{"formula": "CO on PtSi(011) (axes b < a < c), Si termination, precovered with 15.8 Si per nm²", "case": "lateral cell area: 1.58 nm²", "xc": "RPBE//rev-vdW-DF2", "remark": "the same calculation in rev-vdW-DF2 missed its lab check on clean surfaces; the surface itself rearranges; the search may have missed a lower arrangement of the layer", "adsorption energy (negative if bound) [eV]": -0.28, "change in adsorption energy from the clean surface (positive if weaker) [eV]": 0.06}
{"formula": "N2H4* → NH2NH* + H* on EtCp-precovered Ir(111) (1.9 EtCp/nm²)", "case": "lateral cell area: 1.61 nm²", "xc": "rev-vdW-DF2", "remark": "this method missed its lab check on clean surfaces' barriers", "activation barrier from the adsorbed reactant [eV]": 0.75, "reverse activation barrier from the separately adsorbed products [eV]": 0.83}
{"formula": "a free-standing (001) film of 6 cation layers cut from antipolar orthorhombic (Pbca) HfO2", "case": "indexed on a 10.0 × 5.2 × 5.0 Å cell, bare, doped with 2 Gd for Hf and 1 O vacancy per 52 Å² cell, dopants in the middle layers", "xc": "one-shot HSE06 on r²SCAN+rVV10 orbitals and geometries", "remark": "not checked against measurements; the k-mesh can miss a band edge; 4f levels left out", "ionisation energy (face with the higher vacuum level) [eV]": 7.83, "ionisation energy (face with the lower vacuum level) [eV]": 6.68, "electron affinity (face with the higher vacuum level) [eV]": 2.99, "electron affinity (face with the lower vacuum level) [eV]": 1.84, "calculated band gap (counting any surface states) [eV]": 4.84}
{"formula": "reaction SiH2I2* → SiH2I* + I* on Si-terminated CoSi2(111) precovered with 6.3 CH2CHCH2 per nm²", "case": "lateral cell area: 1.12 nm²", "xc": "harmonic transition-state theory on RPBE//rev-vdW-DF2", "remark": "the surface itself rearranges; the search may have missed a lower arrangement of the layer; a lower path may have been missed; no saddle, and the path may rise further; the reactant is unbound in this method, so this means little", "log10 of the forward rate constant in s⁻¹ (200 °C)": -14.9, "log10 of the forward rate constant in s⁻¹ (300 °C)": -10.1, "log10 of the forward rate constant in s⁻¹ (400 °C)": -6.8}
{"formula": "4H-SiC", "case": "Be-on-Si substitution next to a B-on-Si substitution, 4H polytype, charge 0, spin 1/2, on the hexagonal site of Si and the hexagonal site of Si, about C1 symmetry, nucleus: C with 1 Be at 1.82 Å and 3 Si at 1.86 to 1.87 Å, with the most spin", "xc": "HSE06", "remark": "the cell is far too small for this state", "isotropic ¹³C hyperfine coupling a [MHz]": 9.55, "axial ¹³C hyperfine coupling b (A∥ = a + 2b) [MHz]": 10.1, "net spin on the atom (in its Voronoi cell) [electrons]": 0.096, "net s spin on the atom (in its PAW sphere) [electrons]": 0.003, "net p spin on the atom (in its PAW sphere) [electrons]": 0.058}
{"formula": "amorphous SiO2 with 4.1 Si-CH3 per nm²", "case": "one impact of a neutral 50 eV Ar atom, incident along the normal, on a line that passes 0.98 Å from H 1.2 Å above the top and 1.54 Å from H 1.4 Å above the top, slab at 0 K", "xc": "r²SCAN molecular dynamics", "remark": "the total energy wasn't well conserved; the slab is thin for this impact; one trajectory, not a mean; a learned potential made the glass", "kinetic energy of the atoms that stay (at the run's end, after 342 fs) [eV]": 14.12, "gain in potential energy (at the run's end, after 342 fs) [eV]": 12.90, "energy carried off by the damping that stands for the surrounding solid (at the run's end, after 342 fs) [eV]": 21.54}
{"formula": "a Ga vacancy near the interface of SiO2 on the polar faces of GaN", "case": "5.9 Å into the GaN from interface 1, the Ga face, (0001), of GaN against SiO2, at a site bonded to 4 N", "xc": "TASK", "remark": "one site in one model; shallow levels aren't counted; the defect moves or rebonds away from this site", "stable charge with the Fermi level at the VBM of GaN [e]": 3, "stable charge with the Fermi level at the CBM of GaN [e]": -3}
{"formula": "aqueous cleavage of the Si-Si bond of SiH(OSiH3)2-SiH3 (a cluster model of silicon's native oxide) by HF with H3O⁺", "case": "extra explicit H2O: 3, etchant: 1 mol/L, preassociated, mechanism: associative", "xc": "ωB97M-V/SMD//B3LYP-D4", "remark": "this method missed its lab check", "Gibbs energy barrier at 25 °C (largest rise from the reactants or any minimum reached first) [kJ/mol]": 116.1, "log10 of the Eyring rate per bond in s⁻¹ (25 °C, 1 mol/L of preassociated etchant)": -7.5}